First-principles data

formula; symmetry; method; remark; result
La2EuGe2S8; Cc; r2SCAN+rVV10; -; "average net Bader charge per La atom 1.98 e; average net Bader charge per Eu atom 1.56 e; average net Bader charge per Ge atom 1.39 e; average net Bader charge per S atom -1.04 e"
KMnUS3; Cmcm; r2SCAN; -; cell volume per atom 25.4 A^3/atom
Na4Ni7(PO4)6; Cm; r2SCAN+U; -; "shear modulus μ 43.9 GPa; elastic modulus (E) 113 GPa; Poisson's ratio (μ) 0.29; theoretical density 3.85 g/cc; B 85.2 GPa; A^U 1.0"
YSnSi; Cmcm; r2SCAN; -; "real part of the dielectric function at 633 nm 0.47; imaginary part of the relative permittivity at 633 nm 17"
Sc3Rh4Sn; R-3m; r2SCAN; -; "principal EFG component V_zz at the Sn site 0.43 ×10²¹ V/m²; EFG asymmetry parameter η at the Sn site 0.00"
NiRuCuSi; F-43m; r2SCAN; -; bulk modulus B 240 GPa
Cs2AcScTe4; P2/m; r2SCAN+rVV10; -; "energy above hull (E_hull) 48 meV/atom; E_coh 4.04 eV atom⁻¹; theoretical density 5.34 g/cc; formation energy per atom including spin-orbit coupling -1.579 eV atom⁻¹"
Ag6InO8Cl; Fm-3m; r2SCAN; -; theoretical bandgap energy 0.00 eV
TiSiS; P4/nmm; r2SCAN; -; "ε″ (interband, 3 eV) 18; ε″ (interband, 5 eV) 11"
CaNi2P2; I4/mmm; r2SCAN; metallic, and in good metals electrons carry most of the heat; "κ_e (Wiedemann–Franz, 300 K) 52 W/m·K; K/μ 1.54; longitudinal sound velocity v_L 6.73 km s⁻¹; transverse sound velocity 3.97 km s⁻¹; average speed of sound 4.40 km s⁻¹; T_Debye 543 K; amorphous limit of the lattice thermal conductivity 1.4 W/m·K"
Mg5VCl12; C2/m; r2SCAN+U+rVV10; -; "energy above hull (E_hull) 0.0 meV/atom; theoretical density 2.50 g/cc"
CeNiH4; P2_1/m; r2SCAN; -; formation energy -0.52 eV atom⁻¹
Y3GeS2; P-3m1; r2SCAN; metallic, and in good metals electrons carry most of the heat; "κ_e (Wiedemann–Franz, 300 K) 20 W/m·K; K/μ 1.51; longitudinal sound velocity v_L 5.55 km s⁻¹; transverse sound velocity 3.29 km s⁻¹; average speed of sound 3.65 km s⁻¹; T_Debye 382 K; amorphous limit of the lattice thermal conductivity 0.84 W/m·K"
CsNaS; P4/nmm; r2SCAN+rVV10; -; "magnitude of the Na quadrupole coupling constant 1.16 MHz; highest-frequency Na NQR line 0.582 MHz; principal EFG component V_zz at the S site 0.41 ×10²¹ V/m²; EFG asymmetry parameter η at the S site 0.00; magnitude of the S quadrupole coupling constant 0.681 MHz; highest-frequency S NQR line 0.340 MHz"
Y4Co3Al16; P4/mmm; r2SCAN; -; "perceptual lightness L* 78; CIELAB a* -1; CIE 1976 b* coordinate 1; chroma in the CIE L*a*b* colour space 1"
Sr3In2N4; C2/c; r2SCAN; -; "mean Bader atomic volume of strontium 17.8 Å3; mean Bader atomic volume of indium 16.2 Å3; mean Bader atomic volume of nitrogen 18.6 Å3"